Computed values

When PtGeS₂Se [C2/m] is calculated with AM05 (remark: doubtful: it includes the strain energy of another functional's geometry), the E_form is -0.29 eV per atom.